{"compound": "CoPdNi", "space_group": "No. 156", "method": "GGA-PBEsol", "longitudinal acoustic velocity (polycrystalline average) [km s⁻¹]": 5.772, "transverse elastic wave velocity in the polycrystal [km s⁻¹]": 3.041, "elastic Debye temperature θD [K]": 442.2}